First-principles data

When Cs2MgS3 [P21/c] is calculated with r2SCAN+rVV10, the atomic volume is 32.4 A^3/atom.